DFT results

rhombohedral MgPb (space group R3̄m, rhombohedral), keeping the InPb lattice; PBE (remark: doubtful); Fermi-surface average of vF 10.49 10⁵ m/s
HfTe2 (space group P-3m1); PBEsol (remark: doubtful); Fermi-surface average of vF 5.214 10⁵ m/s
1T-vanadium(IV) sulfide, keeping the TaS₂ lattice; LDA+SOC; Fermi-surface average of vF 2.299 10⁵ m/s; maximum atom-resolved spin moment 0.282 μB
PdTeSe (space group P3m1), +1.5% biaxial strain in the (0001) plane; PBE (remark: doubtful); Fermi-surface average of vF 5.854 10⁵ m/s
NiAgAl2 (space group R-3m); revTPSS; Fermi-surface average of vF 7.476 10⁵ m/s
L12 Pt₃Zn (space group Pm3̄m, cubic); SCAN (remark: doubtful); Fermi-surface average of vF 5.031 10⁵ m/s
rhombohedral GaBAsBi (space group R3m, rhombohedral); r2SCAN+rVV10 (remark: doubtful); Fermi-surface average of vF 9.269 10⁵ m/s
In2NAs (space group P3m1); LDA (remark: doubtful); Fermi-surface average of vF 3.518 10⁵ m/s